DFT results

- CsCl-type AuMg: PBE+D3 near-Fermi-level density of states (DOS, window half-width ≈ 0.2 eV) 0.270 states/eV per atom, average Fermi velocity 12.98 10⁵ m/s
- InTe (110) surface (space group #225), d_slab = 20.0 Å: RPBE near-Fermi-level density of states (DOS, window half-width ≈ 0.2 eV) 0.522 states/eV per atom
- low-temperature Ir2LaSi2 (100) surface, d_slab = 8.3 Å: PBE near-Fermi-level density of states (DOS, window half-width ≈ 0.2 eV) 0.433 states/eV per atom
- InAgPdLi (110) surface (space group #216), d_slab = 9.0 Å: PBEsol near-Fermi-level density of states (DOS, window half-width ≈ 0.2 eV) 0.452 states/eV per atom